The Zn-N pair (Zn_Ga–N_O) in monoclinic ZnGaInO4 (P2/m) (ordered alloy) was studied in DFT-HSE06 (remark: N_O–Zn_Ga(+3) may not be converged), where its magnetic moment (q = +3) equals 1 Bohr magnetons.
A La-site vacancy (V_La) in monoclinic La5O2NS4 (C2/m) (Wyckoff site 4i, x = 0.27, y = 0, z = 0.21) was studied in DFT-HSE06, where its charge-state transition level (−/3−) referenced to the VBM equals 0.59 eV and its charge-state transition level (−/3−) under the CBM equals 1.69 eV.